DFT results

When chromium monoboride (CrB) (Cmcm) is calculated with vdW-DF2, the enthalpy of formation is -0.34 eV atom⁻¹. Experiment gives it a formation enthalpy of -75.3 kJ/mol (298.15 K). We ran DFT-PBEsol on Ca(OH)2 (P-3m1) and found that its enthalpy of formation is -1.95 eV atom⁻¹. In the lab, it shows a formation enthalpy of -986.09 kJ/mol (portlandite, 298 K).